Computed values

Within r2SCAN+U, LiV2O2F3 (space group Cc) is found to have a mh* (∥ c) of 5.3 m₀ and a hole effective mass along b of 19 m₀.

PrNd4N5 (space group I4) was studied in r²SCAN, where its CBM effective mass equals 0.12 m₀.